According to PBEsol ΔSCF on r²SCAN+rVV10 geometries, a Zr atom (in C6H16N2Zr; bonded to 2 N, and to 3 O of the surface) of the adsorbed product of the step O-H* + O-Zr(NEtMe)3* → (O)2Zr(NEtMe)2* + HNEtMe (earlier: Zr(NEtMe)4 binds at O-H and loses NEtMe as HNEtMe) on hydroxylated (0001) slab of hexagonal La2O3 (OH coverage: 10.0 nm⁻²) (adsorbate coverage of 0.83 per nm²) (remark: its lab check passed, but had no case like this; one of several forms of this termination; the surface is metastable, as it has a lower form; its calibration, in a metal, may not carry over; the product may have lower forms; a little less sure, as it converged slowly; less sure for a transition metal in a compound) has a Zr 3d5/2 core-level binding energy (CLBE, from the surface's pre-adsorption vacuum level, aligned to one measured peak) of 183.41 eV. According to PBEsol ΔSCF on r²SCAN+rVV10 geometries, a surface Zr atom (bonded to 6 O, and to Cl of the adsorbate; 1.2 Å below the adsorbate-free surface's top heavy atom) beside the adsorbed product of the step O-H* + TaCl5 → O-TaCl4* + HCl on hydroxylated (-111) surface of monoclinic ZrO2 with 4.5 bridging OH groups per nm² (adsorbate coverage of 0.75 per nm²) (remark: its lab check passed, but had no case like this; its calibration, in a metal, may not carry over; the product may have lower forms; less sure for a transition metal in a compound) has a Zr 3d5/2 core-level binding energy (CLBE, from the surface's pre-adsorption vacuum level, aligned to one measured peak) of 186.05 eV.